First-principles data

Al substituting for Ga (site 3 of 4) in Ga6As5Sb [R3] (1 in 12) was studied in HSE06@PBE, where its calculated largest eigenvalue gap in the neighborhood of the Fermi level equals 1.021 eV and its calculated electronic gap between occupied and empty levels equals 1.021 eV.
Within HSE06@PBE, a free-standing 2D crystal of ordered PbSe0.5S0.5 is found to have a calculated E_gap of 2.00 eV.